Q: What does G0W0@ωB97X-D3(BJ)//ωB97X-D3(BJ) give for gaseous HfH(iPr)3 (name: hydridotriisopropylhafnium) (remark: not checked against measurements)?
A: The ionization energy of occupied level 7, counted from the highest, degenerate levels grouped is 13.6 eV, the ionization energy of occupied level 8, counted from the highest, degenerate levels grouped is 13.9 eV, the ionization energy of occupied level 9, counted from the highest, degenerate levels grouped is 14.2 eV, the ionization energy of occupied level 10, counted from the highest, degenerate levels grouped is 14.7 eV, the ionization energy of occupied level 11, counted from the highest, degenerate levels grouped is 15.2 eV and the ionization energy of occupied level 12, counted from the highest, degenerate levels grouped is 15.5 eV.

Q: What does ωB97M-V/SMD//B3LYP-D4 give for aqueous Ge-O scission with H₃PO₄ as the etching species (Ge(OH)-OGeOH cluster for GeO) (associative pathway, 3 additional explicit waters, etchant concentration 1 mol/L) (remark: this method missed its lab check; no saddle was found, so a constrained structure stands in for it)?
A: The Gibbs free energy of the first transition state (Ge-O bond formation) relative to the separated reactants at 25 °C is 17.0 kJ mol⁻¹ and the Gibbs energy of the third transition state relative to the separated reactants (Ge-O forms and Ge-O breaks, 25 °C) is -3.6 kJ/mol.

Task: estimate the harmonic transition-state theory on r2SCAN+rVV10//rev-vdW-DF2 result for the Langmuir–Hinshelwood step Si₃H₈* + Cl* → SiH₃SiH₂SiH₂* + HCl* on Cl-precovered (9.1 Cl per nm²), Si-terminated NbSi₂(10-12) (supercell area of 1.53 nm²) (remark: the same calculation in rev-vdW-DF2 missed its lab check on clean surfaces' barriers; the surface itself rearranges; the layer rearranges into a lower form than its reference; the layer rearranges into a higher form than its reference, and a lower one may exist; the layer has a lower arrangement that the search missed; the barrier may be too high, as the path starts above the reactants' lowest state; the search may have missed a lower arrangement of the layer; may include a further rebuilding of the surface).
Answer: base-10 logarithm of the per-site reverse rate constant in s⁻¹ at 300 °C and unit coverages -7.5

Task: estimate the r2SCAN result for a pair made of lanthanum at the zirconium position and an oxygen-site vacancy in ordered Hf₀.₅Zr₀.₅O₂ [Pc, No. 7] (O site, 1 Hf + 2 Zr neighbours at a mean 2.11 Å, net moment 0 μB at charge -1 and 1 μB at charge -2) (remark: one charge is never the lowest (negative U); from an extrapolated curve; such barriers missed their lab check, and real ones can be far lower).
Answer: ΔE_b for electron capture, q = -1 (classical, from potential energy curves along the configuration coordinate) 0.14 eV and Marcus activation energy for electron capture by the defect in charge state -1 0.15 eV

Task: estimate the r2SCAN+rVV10 result for an O vacancy near the interface of SiO2 on Si0.75Ge0.25(001) strained to Si (2.0 Å into the amorphous SiO2 from interface 1, total charge 0, reaction: Si-Si + NH3 → Si-NH2 + H-Si) (remark: one path at one site in one model; an end point may not be fully relaxed; may include a change elsewhere in the stack; the path dips below its end; not checked against measurements).
Answer: reaction energy ΔE_r (E_FS − E_IS) -0.12 eV

Task: estimate the DD-r2SCAN result for Ge on Ga's site next to a vacancy of Ga in wurtzite GaN [P63mc] (net spin 2 μB at charge 0 and 1 μB at charge -1) (remark: such values missed their lab check).
Answer: E_rel (q = 0, from the q = -1 geometry) 0.58 eV, Huang–Rhys factor on the q = 0 potential energy surface, starting from the q = -1 structure 13, effective mode energy in charge state 0, one-dimensional 0/-1 configuration coordinate 37 meV, E_rel (q = -1, from the q = 0 geometry) 0.65 eV, Huang–Rhys factor on the q = -1 potential energy surface, starting from the q = 0 structure 14 and effective mode energy in charge state -1, one-dimensional 0/-1 configuration coordinate 40 meV

Q: What does r2SCAN give for an O atom (bonded to 2 In and 2 Zn at 1.98 to 2.15 Å) in amorphous oxide with a metal composition of In:Ga:Zn = 3:2:1 (melt-quench model no. 5, without defects) (remark: such values missed their lab check; a learned potential made the glass)?
A: The NQCC C_Q for ¹⁷O is -1.81 MHz and the asymmetry parameter of the nuclear quadrupole interaction is 0.49.

Q: What does RPBE//rev-vdW-DF2 give for the surface reaction CH₂CHCHC* → CHCHCHC* + H* over θ-CuAl₂(101) (Al/Cu termination) (remark: the surface itself rearranges)?
A: The activation barrier relative to the adsorbed reactant is 1.12 eV.

Task: estimate the HISS result for a pair made of a zinc substitutional and cobalt in an interstitial position in diamond cubic silicon (net spin moment: 1 μB for charge 0, 2 μB for charge -1) (remark: the spin is unsure; from an extrapolated curve; such barriers missed their lab check, and real ones can be far lower).
Answer: classical hole capture barrier at charge -1 from the configuration coordinate diagram 0.38 eV

Q: What does r2SCAN give for an O atom (bonded to 3 In and 1 Ga; 2.47 Å from the defect) at interstitial H (charge -1; as H on metal; nearest metals In at 1.8 Å, In at 2.0 Å, In at 2.1 Å, Ga at 3.2 Å and In at 3.5 Å) in amorphous ternary oxide containing indium and gallium in a mole ratio of 2 to 1 (remark: not checked against measurements; a learned potential made the glass; usually not the lowest form at this charge; without the cell's charged background, about 0.2 eV higher per unit of positive charge; with the core hole its sign may differ)?
A: The initial-state oxygen 1s core-electron binding energy minus its mean value in the film without defects is 0.20 eV and the O 1s binding energy shift in the initial-state approximation, relative to the same atom without the defect is -0.02 eV.

Task: estimate the r2SCAN result for S bound to the Ti vacancy in titanium monosilicide [Pnma, No. 62] (S next to 1 Si and 4 Ti, displaced Si neighbours, energy includes creating the vacancy, S referred to S₂(g), removed Ti to pure Ti) (remark: not checked against measurements).
Answer: solution energy E_sol excluding zero-point energy 2.81 eV and solution energy E_sol including zero-point energy 2.84 eV

Q: What does r2SCAN give for a pair made of carbon at the oxygen position and carbon at the oxygen position in polar orthorhombic hafnium dioxide [Pca2₁, No. 29] (q = 0, 4-coordinate O site, point group C1)?
A: The C–C bond length at the defect is 1.374 Å and the total magnetic moment (spin contribution) is 0 μB.